Computed values

We ran r2SCAN meta-GGA on Cd6SSe2Te3 (space group Pmm2) and found that its ΔEf is -0.65 eV per atom. We ran HSE06 hybrid DFT on chalcopyrite ZnSiP2 (space group I-42d) (-0.8% biaxial strain in the (001) plane) and found that its strain component in the direction normal to (001) is 0.742 %. When the barium strontium ruthenium oxide BaSrRu2O6 (space group Imm2) (-0.75% [001] uniaxial strain) is calculated with HSE06 hybrid DFT, the largest on-site spin moment is 1.409 Bohr magnetons. When the Y-Cu-Ga compound Y5Cu4Ga (space group P4/mmm) is calculated with PET-MAD-S 1.6 (machine-learned potential), the K0 is 68 GPa. When the Ni-Au compound NiAu2 (space group Cmcm) is calculated with EAM (force field), the atomic volume is 15.1 Å³/atom. When the hafnium tin platinum sulfide HfSnPtS6 (space group P-31c) is calculated with r2SCAN+rVV10, the mh* (harmonic average over directions) is 1.325 m₀ and the relative energy E_rel (reference: P312 ordering) is -0.511 meV/atom. When CaLaAgSSe2 (space group Cmcm) is calculated with DFT (PBEsol), the GH is 21.21 GPa, the Young's modulus (Voigt–Reuss–Hill average) is 56.11 GPa, the Voigt-Reuss-Hill Poisson ratio ν_VRH is 0.323, the isotropic aggregate VP is 3.849 km/s and the transverse elastic wave velocity in the polycrystal is 1.969 km/s. We ran HSE06 hybrid DFT on the yttrium scandium copper oxide YScCu2O4 (space group P-3m1) ((0001) plane strained biaxially by -3.6%, remaining dimensions unchanged) and found that its calculated minimum direct energy gap is 3.957 eV. We ran r2SCAN-L on the U-Ni-Zn compound UNi4Zn (space group F-43m) (+2.4% (001) biaxial strain) and found that its R(589 nm) is 59.39 %, its real refractive index (589 nm) is 3.564, its k (589 nm) is 3.779, its real refractive index (193 nm) is 1.189 and its k (193 nm) is 2.470. We ran HSE06 hybrid DFT on KSc2NbO6 (space group R3) and found that its calculated band gap is 5.17 eV. We ran r2SCAN meta-GGA on the magnesium zinc mercury telluride MgZnHg2Te4 (space group I-42m) (+3% (001) biaxial strain) and found that its strain energy is 7.767 meV/atom and its mean in-plane stress (negative in compression) is 1.215 GPa. We ran PET-OMat-S (machine-learned potential) on Ba5Se4Te (space group I4/m) (on the lattice of Sr5Se4Te) and found that its second-order elastic constant C44 is 10.01 GPa, its Voigt-Reuss-Hill Poisson ratio ν_VRH is 0.335, its isotropic aggregate VP is 4.158 km/s, its transverse elastic wave velocity in the polycrystal is 2.073 km/s and its θD from the mean sound velocity is 216.6 K. When SnGe4C (space group Cm) (-1.5% strain along [001], no Poisson relaxation) is calculated with MS0, the calculated band gap is 0.00 eV. We ran r2SCAN meta-GGA on Zr2Nb2Ta4SiGe3 (space group I4mm) (+1.6% [001] uniaxial strain) and found that its calculated band gap is 0.00 eV. When the iron germanide Fe7Ge (space group I4/mmm) is calculated with HSE06 hybrid DFT (remark: doubtful: it includes the strain energy of another functional's geometry), the ΔEf is -0.02 eV per atom. When CsCrSO6 (space group P312) is calculated with r2SCAN meta-GGA, the largest on-site spin moment is 1.215 Bohr magnetons.